Simulation summary

Q: What does DFT-r2SCAN give for GaNi₂Y₂ (Immm) (r²SCAN geometry, a < b < c setting)?
A: The areal ballistic conductance for transport normal to the (111) plane is 0.550 ×10¹⁵ S/m².

Q: What does RPBE give for MgNi2Sn (Fm-3m) (remark: not checked against measurements)?
A: The areal ballistic conductance for transport normal to the (001) plane is 0.877 ×10¹⁵ S/m², the areal ballistic conductance for transport normal to the (110) plane is 0.879 ×10¹⁵ S/m², the areal ballistic conductance for transport normal to the (111) plane is 0.896 ×10¹⁵ S/m² and the orientation-averaged ballistic conductance per unit area is 0.882 ×10¹⁵ S/m².

Q: What does DFT-PBEsol give for eta2-AlCu (remark: not checked against measurements)?
A: The areal ballistic conductance for transport normal to the (111) plane is 0.642 ×10¹⁵ S/m² and the orientation-averaged ballistic conductance per unit area is 0.623 ×10¹⁵ S/m².

Task: estimate the TASK result for NiZnSb (F-43m) (remark: not checked against measurements).
Answer: areal ballistic conductance for transport normal to the (001) plane 0.751 ×10¹⁵ S/m², areal ballistic conductance for transport normal to the (110) plane 0.739 ×10¹⁵ S/m², areal ballistic conductance for transport normal to the (111) plane 0.782 ×10¹⁵ S/m² and orientation-averaged ballistic conductance per unit area 0.759 ×10¹⁵ S/m²

Task: estimate the DFT-PBEsol result for NiSrGe₂ (Cmcm) (after r2SCAN structural relaxation, unit cell with c < a < b).
Answer: areal ballistic conductance for transport normal to the (111) plane 0.626 ×10¹⁵ S/m²

Q: What does LAK give for ZrOsSi (Pnma) (r2SCAN structure, axes b < a < c) (remark: its Fermi surface is small, so slight doping could change this greatly; it has a gap, or nearly one, in some functional, so may be no metal)?
A: The areal ballistic conductance for transport normal to the (001) plane is 0.0336 ×10¹⁵ S/m², the areal ballistic conductance for transport normal to the (100) plane is 0.0253 ×10¹⁵ S/m², the areal ballistic conductance for transport normal to the (010) plane is 0.0250 ×10¹⁵ S/m², the areal ballistic conductance for transport normal to the (110) plane is 0.0249 ×10¹⁵ S/m², the areal ballistic conductance for transport normal to the (101) plane is 0.0318 ×10¹⁵ S/m² and the areal ballistic conductance for transport normal to the (011) plane is 0.0297 ×10¹⁵ S/m².

Task: estimate the LAK result for Na (Im3̄m) (geometry optimized at the r²SCAN level).
Answer: areal ballistic conductance for transport normal to the (001) plane 0.525 ×10¹⁵ S/m², areal ballistic conductance for transport normal to the (110) plane 0.525 ×10¹⁵ S/m² and areal ballistic conductance for transport normal to the (111) plane 0.526 ×10¹⁵ S/m²

Task: estimate the DFT-r2SCAN result for CoSn-type PbRh (geometry optimized at the r²SCAN level).
Answer: areal ballistic conductance for transport normal to the (0001) plane 0.837 ×10¹⁵ S/m², areal ballistic conductance for transport normal to the (101̄0) plane 0.238 ×10¹⁵ S/m², areal ballistic conductance for transport normal to the (112̄0) plane 0.242 ×10¹⁵ S/m² and areal ballistic conductance for transport normal to the (101̄1) plane 0.636 ×10¹⁵ S/m²

Q: What does LAK give for Ga₂NiLu (Cmcm) (r2SCAN cell and atomic positions, with b > c > a)?
A: The areal ballistic conductance for transport normal to the (111) plane is 0.514 ×10¹⁵ S/m².

Q: What does DFT-PBEsol give for Rh₃La₂Si₅ (Ibam) (after r2SCAN structural relaxation, unit cell with c < a < b)?
A: The areal ballistic conductance for transport normal to the (111) plane is 0.335 ×10¹⁵ S/m².

Q: What does DFT-r2SCAN give for ZnLi₂Ge (P6₃/mmc) (geometry optimized at the r²SCAN level)?
A: The areal ballistic conductance for transport normal to the (0001) plane is 0.0634 ×10¹⁵ S/m², the areal ballistic conductance for transport normal to the (101̄0) plane is 0.178 ×10¹⁵ S/m², the areal ballistic conductance for transport normal to the (112̄0) plane is 0.178 ×10¹⁵ S/m² and the areal ballistic conductance for transport normal to the (101̄1) plane is 0.166 ×10¹⁵ S/m².

Task: estimate the r2SCAN + SOC result for LiLuSn (P63mc) (r2SCAN structure).
Answer: areal ballistic conductance for transport normal to the (0001) plane 0.122 ×10¹⁵ S/m², areal ballistic conductance for transport normal to the (101̄0) plane 0.145 ×10¹⁵ S/m², areal ballistic conductance for transport normal to the (112̄0) plane 0.147 ×10¹⁵ S/m² and areal ballistic conductance for transport normal to the (101̄1) plane 0.136 ×10¹⁵ S/m²